Simulation summary

* SrSn2SbAs (space group #12): DFT (PBEsol) shear modulus (Hill average) 28.07 GPa, Young's modulus (Hill average) 69.18 GPa, highest zone-centre vibration of the computed cell 170.2 cm⁻¹, energy of mixing from SrSn2Sb2 and SrSn2As2 in the R-3m structure 16.11 meV/atom, Poisson's ratio (Hill average) 0.233, longitudinal speed of sound in a polycrystal 3.694 km/s
* WTiRuNi (space group #47): HSE06 hybrid DFT calculated band gap 0.00 eV
* rock-salt GaN (space group Fm-3m), +1.5% biaxial strain in the (110) plane: r2SCAN meta-GGA calculated band gap 0.86 eV [expt.: unstrained GaN (P63mc): band gap 3.4 eV (bulk)]
* MgCd2Hg2Se5 (space group I-4m2), -2.4% uniaxial strain along [110]: HSE06 hybrid DFT calculated smallest direct gap 0.878 eV, energy relative to the unstrained cell 1.352 meV/atom, uniaxial stress, positive in tension -0.607 GPa